Q: What does HISS give for an O vacancy near the interface of amorphous HfO₂ on single-layer WS₂ (d = 3.0 Å from interface 2 into a-HfO₂, local coordination 4 × Hf) (remark: one site in one model; one charge is only metastable; a nearby site is lower; a lower state of another sort isn't counted; a lower structure may be missing; the same calculation in HSE06 missed its lab check)?
A: The transition level above valence band of monolayer WS2 (+2/+1) is 2.37 eV.